Computed values

According to GGA-PBE, orthorhombic WTiO5 (space group Amm2, no. 38) ((100) biaxial strain, ε = -1.5%) has a DOS within ~0.2 eV of EF of 0.088 states/eV per atom, a strain energy Es of 9.784 meV atom⁻¹ and a half-trace of the in-plane stress tensor (compression negative) of -7.668 GPa.
At the GGA-PBEsol level, orthorhombic Cu2PdAuCe4 (space group Pmmm, no. 47) shows a DOS within ~0.2 eV of EF of 2.279 states/eV per atom.
According to GGA-PBEsol, TiS (space group P63/mmc) has a DOS within ~0.2 eV of EF of 0.548 states/eV per atom, a mean Fermi velocity ⟨vF⟩ of 2.666 10⁵ m/s and a total energy with respect to the R-3m structure of -101.2 meV atom⁻¹.
According to WC, tetragonal TiZrN2 (space group P4/mmm, no. 123) has a DOS within ~0.2 eV of EF of 0.403 states/eV per atom and a mean Fermi velocity ⟨vF⟩ of 7.525 10⁵ m/s.
At the rSCAN level, rhombohedral Sn2V3Nb3 (space group R32, no. 155) ((0001) biaxial strain, ε = +1.6%) shows a DOS within ~0.2 eV of EF of 1.137 states/eV per atom.
According to GGA-PBEsol, fcc Nb has a DOS within ~0.2 eV of EF of 1.494 states/eV per atom and a mean Fermi velocity ⟨vF⟩ of 5.141 10⁵ m/s.
At the GGA-PBEsol level, hexagonal CuCo5 (space group P-62m, no. 189) (under uniaxial strain of +1.2% in the [1-100] direction) shows a DOS within ~0.2 eV of EF of 0.736 states/eV per atom, a spin polarization P close to the Fermi level of -58.67 %, a maximum local spin moment of 1.692 μB and a strain energy Es of 1.111 meV atom⁻¹.
According to GGA-PBEsol, monoclinic Sb4Se2STe3 (space group Cm, no. 8) (remark: doubtful: the average over energy may be far from the value at the Fermi level itself, and can even change the other way) has a DOS within ~0.2 eV of EF of 0.202 states/eV per atom.